Simulation summary

Q: What does GGA-PBEsol give for cubic Ba2SnPbO6 in #225?
A: The formation energy is -2.03 eV/atom.

Q: What does r²SCAN give for CuAl2-type AgIn2?
A: The formation energy is -0.04 eV/atom.

Task: estimate the LDA result for YCI in C2/m.
Answer: formation energy -1.11 eV/atom

Q: What does r²SCAN give for a sheet of Ta3VSe8 in C2/m (1 layer) (remark: doubtful: it includes the strain energy of another functional's geometry)?
A: The formation energy is -0.88 eV/atom.

Task: estimate the optB88-vdW result for Mg3ZnSi4N8 in P1 (remark: doubtful: it includes the strain energy of another functional's geometry).
Answer: formation energy -1.26 eV/atom

Q: What does SevenNet-0 (machine-learned potential) give for orthorhombic La2BC3 in #38?
A: The formation energy is -0.16 eV/atom.

Q: What does PBE+D3(BJ) give for a sheet of Bi2BrI3Cl2 (remark: doubtful: it includes the strain energy of another functional's geometry)?
A: The formation energy is -0.85 eV/atom.

Task: estimate the GGA-PBEsol result for beta-Y2Si2O7 (remark: doubtful: it includes the strain energy of another functional's geometry).
Answer: formation energy -3.27 eV/atom